Simulation summary

Q: What does DFT (r2SCAN) give for Pr9In3N2 [P-3m1] (remark: 4f moments left out)?
A: The maximum on-site magnetic moment is 0.09 Bohr magnetons, the saturation magnetisation μ_0M_s is 0.00 T, the absolute spin polarisation at the Fermi level is 0.00 % and the energy advantage of parallel spin alignment over the best alternative arrangement is -24 meV per magnetic atom.

Task: estimate the DFT (r2SCAN) result for the dilute limit of In doping in niobium indium silicide Nb48InSi15 [P1].
Answer: dopant heat of solution ΔH_sol 0.92 eV, enthalpy of solution of the dopant at saturation 1.26 eV, solute misfit volume ΔV 9.4 Å3 and solute-vacancy binding energy 0.17 eV

Task: estimate the r²SCANh result for the gold scandium sulfide AuScS2 [R-3m].
Answer: total magnetic moment per atom 0.00 μB per atom

Q: What does DFT (r2SCAN) give for the yttrium aluminum chromium oxide Y7Al24CrO48 [C2] (remark: the magnetic order is undecided)?
A: The maximum on-site magnetic moment is 2.49 Bohr magnetons, the saturation magnetisation μ_0M_s is 0.04 T and the energy advantage of parallel spin alignment over the best alternative arrangement is 0.0 meV per magnetic atom.